Computed values

Task: estimate the DFT-PBEsol result for ordered Si3.5Ge1.5C2 in R3.
Answer: bulk modulus 135 GPa

Q: What does DFT-PBEsol give for NaAlP2S6 in Fdd2?
A: The theoretical widest gap near the Fermi level is 2.548 eV and the theoretical gap between filled and empty levels is 2.548 eV.

Q: What does DFT-HSE06 give for the (11-20) surface of IrPd5 in P-6m2 (8.2 Å film) (remark: doubtful: it includes the strain energy of another functional's geometry)?
A: The surface energy is 1.62 J/m².

Q: What does DFT-r2SCAN give for Se_P in Cs3BP2 in C2/c (substituted fraction x = 1/8)?
A: The substitution energy is 0.28 eV.

Task: estimate the DFT-r2SCAN result for the (10-10) surface plane of yttrium iron silicide Y2Fe3Si in P63/mmc (film thickness 8.8 Å) (remark: doubtful).
Answer: surface energy 1.35 J/m²

Q: What does DFT-HSE06 give for the (001) surface plane of titanium tantalum carbide Ti2Ta2C3 in C2/m (film thickness 5.2 Å)?
A: The work function is 3.33 eV.

Task: estimate the DFT-r2SCAN result for the (110) surface plane of cesium gold bromide Cs5AuBr4 in I4/mmm (film thickness 14.4 Å).
Answer: electron affinity 1.51 eV

Task: estimate the SCAN0 result for the scandium copper tin sulfide ScCuSnS3 in Cmc21.
Answer: theoretical widest gap near the Fermi level 2.757 eV and theoretical gap between filled and empty levels 2.757 eV

Q: What does RS-DDH give for tetragonal perovskite PbTiO3?
A: The theoretical band gap is 3.02 eV.

Task: estimate the DFT-PBEsol result for PdCu6Zn intermetallic in P-6m2.
Answer: density of states within about 0.4 eV of the Fermi level 0.332 states/eV per atom

Q: What does DFT-HSE06 give for Sn_In in Sr2AuIn6 intermetallic in P-3m1 (substituted fraction x = 1/36) (remark: doubtful: the k-mesh, or the interpolation on it, may be too coarse)?
A: The substitution energy is -0.17 eV.

Task: estimate the DFT-PBEsol result for the scandium titanium nitride Sc4TiN5 in I4/mmm.
Answer: density of states within about 0.2 eV of the Fermi level 0.157 states/eV per atom, shear modulus (Hill average) 176.1 GPa, Young's modulus (Hill average) 419.6 GPa, elastic constant C11 458.5 GPa, elastic constant C12 114.1 GPa and elastic constant C13 107.7 GPa